Simulation summary

Formula & Symmetry & System & Theory & Remark & Result \\
\hline
B1 tantalum carbide & - & substitutional Be impurity at the Ta site (Be_Ta) & RPBE & not checked against measurements & algebraically smallest eigenvalue of Pij, the elastic dipole tensor (positive if the crystal expands) -6.8 eV; intermediate eigenvalue of the elastic dipole tensor (positive for lattice expansion) -6.8 eV; maximum eigenvalue of the elastic dipole tensor Pij (positive = expansive) -3.2 eV \\
c-silicon & - & S-S pair (S_Si–S_Si), ground-state configuration in each charge state & r2SCAN & - & lowest eigenvalue of the elastic dipole tensor in charge state +1, with the Fermi level at the VBM (positive for lattice expansion) -4.5 eV; middle principal elastic dipole moment at charge +1, Fermi level at VBM (sign convention: positive expands the crystal) -4.5 eV; largest elastic dipole eigenvalue at charge +1, Fermi energy at the valence-band maximum (positive if the lattice expands) 8.7 eV \\
alpha-alumina & R-3c, no. 167 & C-H pair (C_Al–Hᵢ), ground-state configuration in each charge state & DD-r2SCAN & not checked against measurements & P_min (q = 0), lowest principal value of the elastic dipole tensor Pij (P > 0 for expansion) -4.1 eV; second-largest principal component of the elastic dipole tensor for charge state 0 (positive if the defect expands the lattice) -4.1 eV; maximum eigenvalue of the elastic dipole tensor Pij for q = 0 (positive = expansive) 15.4 eV \\
4H-SiC & P63mc & C on Si's site next to Cl on C's site, in its lowest form at each charge & HSE06 & not checked against measurements & lowest eigenvalue of the elastic dipole tensor in charge state +1, with the Fermi level at the VBM (positive for lattice expansion) -6.8 eV; middle principal elastic dipole moment at charge +1, Fermi level at VBM (sign convention: positive expands the crystal) -1.6 eV; largest elastic dipole eigenvalue at charge +1, Fermi energy at the valence-band maximum (positive if the lattice expands) 14.1 eV \\